We ran a collision-limit estimate on CCSD(T)//PBE0-D3(BJ) on the gas-phase reaction Ga(CF3)Cl2 → GaCl2 + CF3 (remark: not checked against measurements) and found that its log10 of an upper bound on the high-pressure rate constant in s⁻¹ at 200 °C is -12.3, its log10 of an upper bound on the high-pressure rate constant in s⁻¹ at 300 °C is -6.9 and its log10 of an upper bound on the high-pressure rate constant in s⁻¹ at 400 °C is -3.0.

We ran r²SCAN+rVV10 on the removal of one surface atom as GeF4(g) on initially bare (110)-oriented rutile GeO2 after a surface uptake of 8.4 × 10¹⁴ HF/cm² (1.07 nm² surface cell) (remark: not checked against measurements; an upper bound; sensitive to the slab's thickness) and found that its E_removal (easiest site found, any ligands from the surface) is 3.33 eV.

We ran r²SCAN ΔSCF on a Ta atom (bonded to 1 H at 1.91 Å, 5 N at 2.08 to 2.48 Å and 1 Ta at 2.84 Å; bonded to the added H; in the electrode's outer plane) at interstitial H (1.8 Å into the monoclinic HfO2(001) from the electrode's outer plane) in a stack of monoclinic HfO2(001) slab confined between the (001) faces of two TaN electrodes (remark: atoms' shifts narrowly missed their lab check; one small model of the interface; the stack has a lower, rebuilt form) and found that its Ta 4f XPS binding energy difference (solid vs. Fermi level minus gas-phase TaF5 vs. vacuum level) is -11.86 eV and its Ta 4f BE shift vs. the mean BE inside the defect-free electrode is 0.08 eV.

When a Zn atom (neighbours O at 2.02, 2.05, 2.06 and 2.06 Å; H at 1.74 Å; nearest metal In at 2.99 Å; 1.74 Å from the defect) at interstitial H (charge -1; as H on metal; nearest metals Zn at 1.7 Å, In at 1.8 Å, In at 2.8 Å, In at 2.8 Å and Ga at 3.4 Å) in amorphous In-Ga-Zn-O (In:Ga:Zn = 3:1:2) is calculated with r²SCAN (remark: such values missed their lab check; a learned potential made the glass; usually not the lowest form at this charge), the ⁶⁷Zn quadrupolar coupling constant C_Q is 12.9 MHz and the EFG tensor asymmetry is 0.82.

When a bilayer of ZrSSe (S-Zr-Se from the bottom) on ZrSSe (Se-Zr-S from the bottom) in AcB CbA stacking (stacking listed bottom to top, anions in uppercase) is calculated with r²SCAN+rVV10 (remark: not checked against measurements), the theoretical electronic band gap is 0.89 eV.

We ran ωB97M-V/C-PCM//B3LYP-D4 on the oxidation by aqueous ClO⁻ of the Si-Si bond at a (100)-like Si(OH)F-Si edge site of the H-terminated Si10 cage model of silicon (explicit solvation by 3 extra waters, 1 molar etchant, oxidation in more than one elementary step) (remark: this method missed its lab check; the change with temperature is unreliable; rough, as its top isn't a saddle; only the oxidant's O transfer was searched, and its Cl transfer may be much faster) and found that its decadic logarithm of the Eyring–Polanyi rate per bond in s⁻¹ at 80 °C with etchant at 1 mol dm⁻³ is 7.8.

When substitutional Ru at the Ta site 1.2 Å below the Si-terminated TaSi2(10-12) surface is calculated with rev-vdW-DF2, the shortest Ru–Ta distance is 3.01 Å.

When the Si_Hf-Sc_Hf complex in baddeleyite-type HfO2 (charge 0, spin 1/2, about C1 symmetry, nucleus: O with 1 O at 2.10 Å and 3 Hf at 2.10 to 2.16 Å, 2.1 Å from the atom with the most spin) is calculated with HSE06 (remark: a lower, rearranged state exists), the ¹⁷O principal hyperfine coupling constant (smallest in magnitude) is -3.18 MHz, the ¹⁷O A-tensor eigenvalue of intermediate magnitude is -3.72 MHz, the oxygen-17 hyperfine interaction tensor eigenvalue farthest from zero is -229 MHz and the core contribution to the ¹⁷O Fermi contact term is 64.2 MHz.

When an O atom (bonded to 1 In, 1 Ga and 1 Zn; 2.51 Å from the defect) at an O vacancy holding one H (charge -1; as H on metal; the missing O was bonded to 1 In, 1 Ga and 1 Zn; nearest metals Ga at 1.7 Å, In at 2.2 Å, Zn at 2.4 Å, Zn at 3.1 Å and Zn at 3.2 Å) in amorphous In-Ga-Zn-O (In:Ga:Zn = 1:1:2) is calculated with r²SCAN (remark: such values missed their lab check; a learned potential made the glass; it may ionize in a larger cell; metals trap two of the electrons, and in HSE06 such forms are almost never as stable as charge +1), the NQCC C_Q for ¹⁷O is 5.15 MHz and the EFG tensor asymmetry is 0.24.

We ran r²SCAN on a Ga atom (bonded to 4 O at 1.84 to 1.91 Å) in amorphous In-Ga-Zn-O (In:Ga:Zn = 1:2:1) (sample 5, generated by quenching, no defect introduced) (remark: such values missed their lab check; a learned potential made the glass) and found that its NQCC C_Q for Ga-71 is 24.0 MHz and its EFG tensor asymmetry is 0.71.

When the reaction Ru(cymene)(tmm)* → Ru(tmm)* + cymene* on Ru(0001) precovered with 10.1 H per nm² (1.59 nm² cell, cymene: p-cymene, tmm: trimethylenemethane) is calculated with r²SCAN+rVV10//rev-vdW-DF2 (remark: the same calculation in rev-vdW-DF2 missed its lab check on clean surfaces' barriers; the search may have missed a lower arrangement of the layer; DFT didn't follow the whole path; the clean surface's value is doubtful), the coverage-induced shift of the transition-state energy from its clean-surface value, both relative to the gas phase is 0.63 eV.

We ran PW6B95-D3(BJ)//ωB97X-D3(BJ) on the entrance complex for the Ga(C2H4)(C2H5)2 + HBr abstraction channel of the gas-phase Br + Ga(C2H5)3 reaction (doublet state) (remark: not checked against measurements) and found that its enthalpy at 298 K with respect to the infinitely separated reactants is -158.8 kJ mol⁻¹.

We ran r²SCAN on Ru substituting for Co at the coincidence interface of Si-terminated CoSi2(111) with Ta-terminated WC-type TaN(0001) (one solute atom per 0.86 nm², matched at 7:12 surface cells, rotated by 10.9°, TaN strained by -2.2% and -2.2%) (remark: not checked against measurements; an idealized interface, with no sites tried inside the TaN; the conductor would break within itself first) and found that its solute energy on the TaN fracture surface minus that on a substitutional site in bulk CoSi2 is 0.49 eV.

When wurtzite AlN co-doped with Zn (16.7% of cation sites) and Zr (16.7% of cation sites) (+2% biaxially strained (0001) film, disorder represented by a single Al32Zn8Zr8N48 SQS, concerted polarization flip through the flat-layered hexagonal structure) is calculated with r²SCAN+rVV10, the cell volume per cation at the saddle point is 21.14 Å³, the c/a ratio at the saddle point is 1.377 and the theoretical electronic band gap (at the transition state) is 0.89 eV.

When a single Co adatom on two layers of pseudomorphic Ag on Mo(110) is calculated with PBEsol (remark: not checked against measurements; probably depends on the cell's size; the added element's arrangement is assumed), the ΔE_hop, easy direction is 0.374 eV.

We ran r²SCAN+rVV10 on rescaled r²SCAN geometries on a Br_i center in RuSi (Pm-3m, cubic) (at 1 bar Br2, assuming no compound formation) (remark: not checked against measurements; the small cell strains the interstitial, raising its energy) and found that its base-10 logarithm of the solid solubility of bromine at 100 °C in atoms per matrix atom is -151.6, its base-10 logarithm of the solid solubility of bromine at 400 °C in atoms per matrix atom is -86.0 and its base-10 logarithm of the solid solubility of bromine at 800 °C in atoms per matrix atom is -55.3.